First-principles data

Formula; Theory; Remark; Dissociation energy at 0 K [eV]
the gas-phase dissociation Ti(OMe)3(OSiMe3) → Ti(OMe)2(OSiMe3) + OCH3; r2SCAN-D4//ωB97X-D3(BJ); not checked against measurements; 4.11
the gas-phase dissociation CoCp(SMe2) → Co(SMe2) + Cp; r2SCAN-D4//ωB97X-D3(BJ); "not checked against measurements; a ground state's spin is unsure"; 3.86
the gas-phase dissociation VCl3(OEt) → VCl3 + OEt; CCSD(T)//ωB97X-D3(BJ); "not checked against measurements; some of this molecule's thresholds have a large triples correction; a structure keeps a stray imaginary mode"; 3.62
gas-phase dissociation MnCp(CO)2(N2) → MnCp(CO)(N2) + CO; PBE0-D3(BJ)//ωB97X-D3(BJ); "not checked against measurements; the double hybrid and the other functionals disagree; a ground state's spin is unsure"; 1.74